Simulation summary

Within DFT-HSE06, tetragonal magnesium orthotitanate is found to have a calculated direct band gap of 5.23 eV. Within DFT-r2SCAN, PaPt3 in Pm-3m is found to have a crystal density of 18.68 g/cm3, a ΔE vs. competing phases of 172 meV per atom, a cohesive energy E_c of 6.77 eV per atom and a density of states at the Fermi energy of 0.88 per eV per atom. TcMn15N16 in Im-3m was studied in DFT-r2SCAN, where its magnetic moment equals 0.06 μB/atom. Within DFT-r2SCAN, a (2-1-16)-oriented Ti2Te3 surface in R-3 (remark: on (2−1−16), next to Ti) is found to have a H2 dissociated-state energy with the fragments next to each other (r2SCAN meta-GGA) of 0.55 eV. Within HSE06, as a correction to r2SCAN+rVV10, a (010)-oriented GaInNa2Ge4N8 surface in Pc is found to have a HSE06-calculated ionization energy (IE) of 5.72 eV and an E_vac − E_C (HSE06) of 2.77 eV. Within DFT-r2SCAN, Ga2Fe4B in I4/mcm is found to have a magnetic moment of 1.39 μB/atom. Within DFT-r2SCAN, Mo3TiNa2N6 in P63/mcm is found to have a crystal density of 6.49 g/cm3, a cohesive energy E_c of 5.25 eV per atom and a density of states at the Fermi energy of 0.007 per eV per atom. GaMo4Ti2 in Pnma (NSP calculation) was studied in DFT-r2SCAN, where its heat of formation equals -0.07 eV per atom. Ra2LaSbO6 in Fm-3m was studied in DFT-HSE06, where its calculated E_g equals 5.47 eV. a (10-11)-oriented Cd3HgTeSe3 surface in R3m was studied in r2SCAN+rVV10, where its surface energy per unit area equals 0.37 J/m2. Al4InNa3K2Rb6F24 in R3m was studied in DFT-r2SCAN, where its magnetic moment equals 0.00 μB/atom. Within DFT-r2SCAN, MoGeSi in Pnma is found to have a volume per atom of 14.9 A^3/atom. Within DFT-r2SCAN, Ba3NaSiS3 in Pban is found to have a volume per atom of 31.4 A^3/atom. Within DFT-r2SCAN, Au5CuPt3 in P31m is found to have a G-modulus of 42 GPa and a Young's modulus of elasticity of 118 GPa. Cr4MoC4N in P321 was studied in DFT-r2SCAN, where its bulk modulus B_0 equals 362 GPa. Within r2SCAN+rVV10, a (0001)-oriented Bi4Te3Se3 surface in R3m is found to have a surface energy per unit area of 0.16 J/m2.